Computed values

[DFT (r2SCAN)] AlCoHfPd (F-43m): plasma energy ħω_p = 2.87 eV, rms band velocity at the Fermi level = 3.69 ×10⁵ m/s, ρλ = 24.4 ×10⁻¹⁶ Ω m²
[DFT (r2SCAN)] AlZn (P4/nmm): plasma energy ħω_p = 10.26 eV, rms band velocity at the Fermi level = 15.0 ×10⁵ m/s, ρλ = 7.39 ×10⁻¹⁶ Ω m², minimum unscreened plasma frequency = 8.86 eV, largest principal plasma frequency = 10.89 eV, product of resistivity and electron mean free path along the most favourable axis = 6.68 ×10⁻¹⁶ Ω m²